Computed values

linear response in LDA predicts that HfNi3Ge2 (hafnium nickel germanide) in C2/m, no. 12 has a maximum Stoner factor of 0.59.